dissociative electron attachment to gas-phase CHBr₃ yielding CHBr₂⁻ + Br was studied in PBE0-D3(BJ)//ωB97X-D3(BJ) (remark: not checked against measurements), where its Eth (thermochemical, 0 K) equals 0.95 eV.
hydroxylated monoclinic HfO2(001), with 7.6 bridging OH per nm², after adsorbing 0.9 HF per nm² (1.05 nm² cell) was studied in r2SCAN+rVV10, where its average Bader charge, before surface modification, on surface Hf atoms that receive 1 added F equals 2.69 e, its mean atoms-in-molecules (AIM) Bader charge after the modification for surface Hf having 1 added F in its coordination shell equals 2.76 e, its mean d(Hf–O) of intact back bonds, pre-modification, surface Hf receiving 1 added F equals 2.093 Å and its average length of the unbroken Hf–O back bonds after surface modification, for surface Hf atoms with 1 added F attached equals 2.174 Å.
2-atom W nucleus on a Ru(0001) substrate (lowest-energy structure found, unreacted with the surface) was studied in RPBE (remark: the same calculation in r2SCAN+rVV10 missed its lab check), where its binding energy per atom relative to isolated adatoms (positive = bound) equals -0.12 eV, its energy cost of splitting off one atom as an isolated adatom equals -0.24 eV, its energy per atom relative to the bulk metal equals 1.46 eV and its energy released per atom on forming the adsorbed cluster from free gas-phase atoms (positive if exothermic) equals 6.19 eV.
The etch step *AuCl + *Cl → AuCl2(g) (the Au is an adatom, and takes Cl from the terrace) on Au(111) with its terrace covered by 0.9 Cl per nm² (A = 1.16 nm² per surface cell) was studied in RPBE//r2SCAN+rVV10 (remark: not checked against measurements), where its ΔE_rxn (to adsorbed products) equals -0.74 eV.
Within r2SCAN on r2SCAN+rVV10 geometries, the reaction Si-CH3 + H2O → Si-OH + CH4 of one molecule with one Si-CH3 bond in hydrogenated amorphous SiCN with 39 atomic percent hydrogen (simulated as Si₃₆N₂₂C₂₈H₅₄) (site selected as typical, Si–C distance 1.87 Å, first shell of 2 N and 2 C for the attacked Si, 3 H and 1 Si for the leaving C, Si–C–neighbor angles 110°, 111°, 113°) (remark: the same calculation in r2SCAN+rVV10 missed its lab check on reaction energies; the glass is a bond-switching model) is found to have a final-state energy relative to the free reactant molecule and pristine glass (by-product in the gas phase, negative if exoergic) of -1.29 eV.
Within r2SCAN+rVV10, one Ir atom on substrate-free graphene with a hexagonal six-atom vacancy whose 6 undercoordinated edge atoms are exchanged for N (relaxed adsorbed position, 66 atoms per periodic cell of the sheet) is found to have a work function on the side with the atom of 4.11 eV.
Within r2SCAN meta-GGA, an In atom (neighbours O at 2.07, 2.10, 2.12, 2.15 and 2.29 Å; nearest metal In at 3.21 Å; 3.31 Å from the defect) at an O vacancy holding one H (charge 0; as H on metal; the missing O was bonded to 2 In, 1 Ga and 1 Zn; nearest metals In at 2.0 Å, In at 2.0 Å, In at 2.6 Å, In at 3.3 Å and Ga at 3.5 Å) in non-crystalline In–Ga–Zn oxide with [In]:[Ga]:[Zn] = 5:1:3 (remark: a learned potential made the glass; the structure isn't a minimum in HSE06; it may ionize in a larger cell; this form is never the stable one in HSE06) is found to have an atomic s spin population ρs in the PAW sphere of 0.006 electrons, an α minus β p-electron population in the atom's PAW sphere of 0.001 electrons and a local d spin magnetization in the PAW sphere of 0.000 electrons.
Within transition-state theory on HSE06-D3(BJ)//r2SCAN+rVV10 with a ωB97M-V cluster correction, the etch step (*O)3GeF + HF(g) → (*O)2GeF2 + *OH (HF breaking the Ge-O back bond; Ge in place of the reacting Si atom) on α-cristobalite SiO₂(101) at a single-silanol coverage of 4.9 groups/nm² (1.63 nm² slab model) (remark: r2SCAN+rVV10 missed its lab check on barriers; a lower path may exist) is found to have a log10 of the reaction rate per free site in s⁻¹ from the gas phase at 1 Torr and 25 °C of -11.7, a log10 of the reaction rate per free site in s⁻¹ from the gas phase at 1 Torr and 250 °C of -5.7, a log10 of the reaction rate per free site in s⁻¹ from the gas phase at 1 Torr and 600 °C of -2.4, a log10 of the forward rate constant (s⁻¹) at 25 °C, starting from the adsorbed reactant of -11.5, a log10 of the forward rate constant (s⁻¹) at 250 °C, starting from the adsorbed reactant of -1.3 and a log10 of the forward rate constant (s⁻¹) at 600 °C, starting from the adsorbed reactant of 4.0.
a Pca2_1 ZrO₂ (111) slab in vacuum (5 cation layers) (polar axis along c, 3 NH₃ adsorbed on each surface per 46 Å² cell) was studied in r2SCAN+rVV10 (remark: not checked against measurements), where its mean cation–anion bond length in cation layer 1 (numbered from the positively polarized face) equals 2.143 Å, its mean cation–anion bond length in cation layer 2 (numbered from the positively polarized face) equals 2.143 Å, its mean cation–anion bond length in cation layer 3 (numbered from the positively polarized face) equals 2.141 Å, its mean cation–anion bond length in cation layer 4 (numbered from the positively polarized face) equals 2.142 Å and its mean cation–anion bond length in cation layer 5 (numbered from the positively polarized face) equals 2.154 Å.
Within ωB97M-V//ωB97X-D3(BJ), the EI fragmentation S(NH₂)₂ + e⁻ → [NH₂]⁺ + H₂NS + 2e⁻ (gas phase) (remark: not checked against measurements) is found to have an Eth (thermochemical, 0 K) of 13.66 eV.
A C substitutional on Si paired with a Si monovacancy (C_Si–V_Si) in beta-Si₃N₄ (charge 0, spin 1, about C1 symmetry, nucleus: N with 1 N at 1.37 Å and 2 Si at 1.84 to 1.85 Å, 3.71 Å from the atom with the most spin) was studied in HSE06 hybrid DFT (remark: the ground state is unsure), where its net p-electron spin within the atom's projector augmented-wave sphere equals 0.275 electrons.
Within ωB97M-V//ωB97X-D3(BJ), the gas-phase dissociative ionization e⁻ + ZrCl2(OMe)2 → ZrCl2(OMe) + OCH3⁺ (rearranged) + 2 e⁻ (remark: not checked against measurements) is found to have an Eth (thermochemical, 0 K) of 12.05 eV.
Within r2SCAN+rVV10, platinum (111) surface, bare before adsorption, with 11.2 × 10¹⁴ O atoms/cm² adsorbed (A = 0.80 nm² per surface cell) (remark: a rebuilt layer, which a real surface needn't reach; r2SCAN+rVV10's magnetism here may be an artefact) is found to have a back bonds broken per computational cell of 11.
A Ga atom (bonded to 5 O; 3.61 Å from the defect) at interstitial H (charge -1; as a hydroxyl; nearest metals Ga at 2.2 Å, In at 2.6 Å, In at 2.6 Å, Zn at 2.9 Å and In at 3.4 Å) in a-InGaZnO₄ obtained at a quenching rate of 270 K ps⁻¹ was studied in LAK on r2SCAN geometries (remark: such values missed their lab check; a learned potential made the glass; it may ionize in a larger cell; metals trap two of the electrons, and in HSE06 such forms are almost never as stable as charge +1), where its ⁷¹Ga NMR quadrupolar coupling parameter C_Q equals 12.2 MHz.
monoclinic Nb₆C₅ (crystal structure from r2SCAN, cell edges c, a, b in order of increasing length) was studied in LAK, where its average Fermi velocity equals 4.73 ×10⁵ m/s.
the gas-phase reaction CH2CHI → C2H2 + HI was studied in r2SCAN+rVV10//PBE0-D3(BJ) (remark: not checked against measurements), where its enthalpy of reaction at 298 K equals 146.9 kJ mol⁻¹.
Within r2SCAN meta-GGA, the tetragonal MoSi₂(101) surface (I4/mmm) (Si atom 1.79 Å below the outermost atom of a relaxed 17.8 Å thick C11b slab, (1×1) surface unit cell, cleaved between layers 0.98 Å apart, silicon-terminated top and bottom) is found to have an outward relaxation relative to the bulk-terminated position of 0.02 Å, an in-plane displacement from the bulk position of 0.03 Å, a Bader charge of -0.09 e and a closest Si–Si separation of 2.503 Å.
Within HISS + transition-state theory with a kT/h prefactor, a regular O atom near the interface of amorphous HfO2 on amorphous In2O3 (5.5 Å into the amorphous HfO2 from interface 2, total charge +1, reaction: O-H → H on another O, sought towards the channel's middle) (remark: one path at one site in one model; the reactants have a lower arrangement; not checked against measurements) is found to have an order of magnitude, log10(k/s⁻¹), of the forward rate with zero-point vibrational energy correction at 125 °C of 10.5 and an order of magnitude, log10(k/s⁻¹), of the forward rate with zero-point vibrational energy correction at 400 °C of 11.7.
the N in-diffusion saddle point at the (111)-oriented Rh surface (10.6 N/nm² (6/cell), weakest-bound adatom, surface ↔ subsurface (≤ 2.15 Å deep), most stable site of each, rest on the surface) was studied in rev-vdW-DF2 (remark: the saddle leads to a state with a displaced host atom), where its N height above the topmost atoms of the clean surface equals 0.28 Å, its minimum N–Rh interatomic distance equals 1.86 Å, its distance from N to its nearest N neighbor in the adlayer equals 2.51 Å and its partial charge on N from Bader analysis equals -0.71 e.
Within HSE06 hybrid DFT, an As substitutional on O (As_O) in monoclinic Ga₂O₃ (O site in a shell of 3 Ga, mean radius 1.91 Å, charge states +1 and 0 with net moments of 0 μB and 1 μB respectively, the +1 state being metastable) (remark: a lower electronic state was found; one charge is never the lowest (negative U); one vibration describes it poorly; from an extrapolated curve; such values missed their lab check) is found to have a S (q = 0, from the q = +1 geometry) of 49.
Within PBE0-D3(BJ), the gas-phase reaction Ir(EtCp)(cod) + NH3 → Ir(NH2)(cod) + EtCpH (cod: 1,5-cyclooctadiene) (remark: not checked against measurements; a species has a lower, rearranged form) is found to have an enthalpy of reaction at 298 K of 227.6 kJ mol⁻¹ and a ΔS_rxn at 298 K and 1 bar of 58 J/(mol K).
Within r2SCAN+rVV10, wurtzite GaN with Mg on 8.33% of the cation sites and Zr on 8.33% of the cation sites ((0001) film at +2% biaxial strain, one quasi-random Ga40Mg4Zr4N48 cell) is found to have a mean qB(Ga) of 1.65 e, a mean qB(Mg) of 1.70 e, a mean qB(Zr) of 2.31 e and a mean qB(N) of -1.71 e.
an isolated pair of neutral In and Hf atoms (lowest electronic state found, relative to the separate atoms) was studied in scalar-relativistic ωB97M-V (remark: not checked against measurements; lacks spin-orbit coupling, which matters here), where its energy relative to the separated atoms at R = 1.8 Å equals 10.36 eV, its energy relative to the separated atoms at R = 2 Å equals 4.152 eV, its energy relative to the separated atoms at R = 2.2 Å equals 1.184 eV, its energy relative to the separated atoms at R = 2.4 Å equals -0.319 eV and its energy relative to the separated atoms at R = 2.6 Å equals -0.993 eV.
the reaction CNH2* → NH2* + C* on Ni(111) was studied in r2SCAN+rVV10//rev-vdW-DF2 (remark: the same calculation in rev-vdW-DF2 missed its lab check), where its activation energy from the adsorbed reactant equals 1.86 eV.
the Ruddlesden-Popper form of Sr₄Ti₃O₁₀ ((001) film at 0% biaxial strain, space group Cmce, the ideal Ruddlesden-Popper cell's axes a ≤ b) was studied in r2SCAN+rVV10 (remark: this method missed its lab check; its symmetry isn't settled; r2SCAN+rVV10 missed a lab check of how strain shifts anatase's soft mode), where its soft-mode frequency ωs in the a direction equals 72 cm⁻¹, its wavenumber of the soft transverse optical phonon polarised along b equals 72 cm⁻¹, its soft-mode frequency along the c axis equals 181 cm⁻¹, its fraction of the a-axis ionic permittivity due to the soft mode equals 0.25, its relative weight of the soft mode in the phonon part of the permittivity (E ∥ b) equals 0.25 and its Δε_soft/ε_ion along c equals 0.30.
Within r2SCAN-D4//ωB97X-D3(BJ), the gas-phase dissociative electron attachment e⁻ + HfCl3(dmp) → HfCl3⁻ + dmp (dmp: 3-dimethylaminopropyl) (remark: not checked against measurements) is found to have an Eth (thermochemical, 0 K) of 2.77 eV.
Within transition-state theory on optB88-vdW//r2SCAN+rVV10 (no better than guessing on published processes), the initial uptake of bis(cyclopentadienyl)dimethylhafnium with no inhibitor on amorphous MoO₃ slab model of molybdenum native oxide with 4.1 OH/nm² compared to an amorphous SiO₂ slab with 4.1 OH/nm² (precursor partial pressure 10 Pa) (remark: r2SCAN+rVV10 missed its lab check on sticking probabilities; first steps on ideal surfaces, not a film's selectivity; one patch of a glass that a learned potential made; the slab has a lower form; this approach missed its lab check on selectivity; uptake on oxidised Mo may be too high) is found to have a log10 of the uptake rate on oxidised Mo over that on SiO₂ at 150 °C of 0.0, a log10 of the uptake rate on oxidised Mo over that on SiO₂ at 250 °C of 0.0 and a log10 of the uptake rate on oxidised Mo over that on SiO₂ at 350 °C of 0.0.
The reaction O-H* + HfCl4 → O-HfCl3* + HCl at a full inhibitor layer of (dimethylamino)trimethylsilane (bound by SiMe3(NMe2) + H* → SiC3H9* + C2H7N; 2.7 per nm²), less one molecule per cell, on amorphous Al₂O₃ surface with an OH density of 7.2 nm⁻² (slab cell with a surface area of 1.11 nm²) was studied in optB88-vdW//r2SCAN+rVV10 (remark: not checked against measurements; one patch of a glass that a learned potential made; the slab has a lower form), where its transition-state level, with the zero of energy at the separated reactants equals -1.00 eV, its activation energy from the adsorbed state equals 0.89 eV, its change in transition-state energy due to the inhibitor (inhibited − uninhibited, most favorable site on each) equals 0.52 eV, its E(adsorbed products) − E(separated reactants) equals -1.01 eV and its overall reaction energy, separated reactants to separated products equals -1.02 eV.
Within ωB97M-V/SMD//B3LYP-D4, hydrolytic cleavage of the silicon–oxygen bond of the SiO₂ model compound Si(OH)₃-OSiH₃ facilitated by aqueous H₂SO₄ (extra explicit H2O: 3, etchant: 1 mol/L, preassociated, mechanism: associative) (remark: this method missed its lab check) is found to have a ΔG‡ at 25 °C (maximum rise in G from the reactants or any prior minimum) of 72.7 kJ mol⁻¹ and a log10 of the per-bond transition state theory rate in s⁻¹ at 25 °C with 1 M preformed etchant complex of 0.1.
A F substitutional on O paired with an O monovacancy (F_O–V_O) in wurtzite ZnO (charge +1, atom: O with 4 Zn at 1.93 to 2.00 Å, 3.1 Å from the defect) was studied in PBEsol ΔSCF on r2SCAN geometries (remark: such values missed their lab check), where its O 1s core-level shift relative to the perfect crystal equals 0.43 eV.
Within RPBE on rescaled r2SCAN geometries, one S atom captured by the Cu monovacancy in tetragonal CuAl₂ (I4/mcm) (S coordinated by 5 Al and 1 Cu, one Al displaced from its own site onto the Cu sublattice, vacancy formation energy included, S supplied by H₂S with H₂ released, removed Cu referenced to elemental Cu) (remark: not checked against measurements) is found to have a heat of solution without zero-point correction of 1.28 eV and a zero-point-corrected dissolution energy (zero-point term from r²SCAN) of 1.19 eV.
A B interstitial (Bᵢ) in monoclinic ordered Sc₀.₁₂₅Al₀.₈₇₅N (Cm) (alloy with an ordered atomic arrangement) was studied in r2SCAN meta-GGA (remark: the spin is unsure; a lower state may be missing), where its no. of unpaired electrons for defect charge +3 equals 0.0, its no. of unpaired electrons for defect charge +2 equals 1, its no. of unpaired electrons for defect charge +1 equals 0.0, its no. of unpaired electrons for defect charge -1 equals 2, its no. of unpaired electrons for defect charge -2 equals 1 and its no. of unpaired electrons for defect charge -3 equals 0.0.